zinc hexafluorostannate (space group Fm-3m) by DFT (PBEsol) (remark: doubtful) -> hole conductivity effective mass (directional harmonic mean) 1.193 mₑ
HfMn2GeN4 (space group Cm) by SevenNet-0 (machine-learned potential) (remark: not the ground state) -> volume 15.1 Å³ per atom
InGaAl2Sb4 (space group I-4) by hybrid DFT (HSE06) -> calculated direct band gap 1.289 eV, hole conductivity effective mass (directional harmonic mean) 0.144 mₑ, Hill shear modulus 30.66 GPa, Young's modulus (Voigt–Reuss–Hill average) 76.93 GPa, elastic stiffness coefficient c11 80.89 GPa, elastic stiffness coefficient c12 37.78 GPa
La2HfZrN2O4 (space group C2) by DFT (PBEsol) -> static k value 46.6
GaZnMg4 (space group I422) by PET-OMat-S (machine-learned potential) -> bulk modulus B0 48 GPa
ordered Zn0.5Cd0.5S (space group I-42d) by optPBE-vdW -> volume 23.2 Å³ per atom
ordered Cs0.5K0.5HS (space group Pm), +2% biaxial strain in the (100) plane, other dimensions held by DFT (PBEsol) -> strain-induced change in total energy 2.184 meV atom⁻¹, average in-plane stress (tensile positive) 0.631 GPa
Ba2CN2BrCl (space group Cm) by DFT (r2SCAN) -> average electronic part of the relative permittivity 3.083, zero-frequency electronic refractive index (directional average) 1.756
Ti2GaC (space group R-3m) by PET-MAD-S 1.6 (machine-learned potential) -> Hill shear modulus 99.01 GPa, Young's modulus (Voigt–Reuss–Hill average) 240.0 GPa, elastic stiffness coefficient c11 279.4 GPa, elastic stiffness coefficient c12 69.24 GPa, elastic stiffness coefficient c13 62.80 GPa, elastic stiffness coefficient c33 303.1 GPa
Pt2ScMgSr (space group I-4m2) by hybrid DFT (HSE06) -> elastic stiffness coefficient c33 133.7 GPa, elastic stiffness coefficient c44 24.88 GPa, νH 0.338, longitudinal sound velocity vl (polycrystalline) 3.807 km s⁻¹, polycrystalline transverse sound velocity 1.885 km s⁻¹, Debye temperature from elastic constants 223.0 K
ordered Mg0.75Cd0.25 (space group Pm-3m) by hybrid DFT (HSE06) (remark: doubtful: it includes the strain energy of another functional's geometry) -> formation enthalpy -0.06 eV atom⁻¹ [lab value: Mg3Cd (D019, P63/mmc): formation enthalpy -22 kJ/mol]
VMgGe (space group P4/nmm) by HSEsol -> calculated energy band gap 0.00 eV